PBEsol at r2SCAN's lattice predicts that Al on Si's site next to B on Si's site in 3C-SiC (F-43m) (3C polytype, charge -1, Cs symmetry) has an interatomic distance d_B–C from the defect B, averaged over 3 adjacent C atoms of 1.717 angstrom.